{"compound": "TaWS3Se", "space_group": "Pm, monoclinic", "system": "atomically thin sheet, number of layers: 2", "method": "rVV10", "density of states within about 0.2 eV of the Fermi energy [states/eV per atom]": 0.420}
{"compound": "HfPdSi(10-10) surface", "space_group": "P-62m, hexagonal", "system": "d_slab = 13.2 Å", "method": "HISS", "density of states within about 0.2 eV of the Fermi energy [states/eV per atom]": 0.213}
{"compound": "Ni8N(111) surface", "space_group": "Fm-3m, cubic", "system": "d_slab = 12.3 Å", "method": "r2SCAN+rVV10", "density of states within about 0.2 eV of the Fermi energy [states/eV per atom]": 1.188, "spin polarisation in the vicinity of the Fermi level [%]": -52.12, "maximum site-projected spin moment [Bohr magnetons]": 1.000}
{"compound": "ScRu4Sn3", "space_group": "I4/mmm", "system": "(100) surface, 6.7 Å film", "method": "r2SCAN meta-GGA", "density of states within about 0.2 eV of the Fermi energy [states/eV per atom]": 0.758}
{"compound": "SrPdP", "space_group": "P-6m2, hexagonal", "method": "MS-PBEl", "density of states within about 0.2 eV of the Fermi energy [states/eV per atom]": 0.423, "⟨v_F⟩ [10⁵ m/s]": 6.258}
{"compound": "RuRhPtAl3(010) surface", "space_group": "Amm2, orthorhombic", "system": "d_slab = 4.2 Å", "method": "HSEsol", "density of states within about 0.2 eV of the Fermi energy [states/eV per atom]": 0.416}
{"compound": "CaSc4Zn5", "space_group": "P4/mmm, tetragonal", "method": "r2SCAN+rVV10", "density of states within about 0.2 eV of the Fermi energy [states/eV per atom]": 0.693}
{"compound": "YZr4Ru5", "space_group": "P4/mmm", "system": "(101) surface, 9.6 Å film", "method": "BEEF-vdW", "density of states within about 0.2 eV of the Fermi energy [states/eV per atom]": 0.452}